compound & system & theory & remark & peak cross-section of the O K-edge absorption (1st of 2 peaks) [Mb] & peak cross-section of the O K-edge absorption (2nd of 2 peaks) [Mb] \\
\hline
a-InGaZnO4 & O atom (neighbours Ga at 1.93 Å (which has 4 O), Zn at 1.96 Å (3 O), In at 2.13 Å (5 O), In at 2.48 Å (5 O); 2.03 Å from the defect) at an O vacancy (charge +2; the missing O was bonded to 2 In and 1 Zn; nearest metals In at 1.9 Å, In at 2.3 Å, Zn at 2.4 Å, Ga at 3.4 Å and Ga at 3.5 Å), 1 eV broadening, energy scale calibrated to ZnO's measured peak & r2SCAN with half a core hole & not checked against measurements; a learned potential made the glass; includes a lasting rearrangement of the glass & 1.03 & 1.12 \\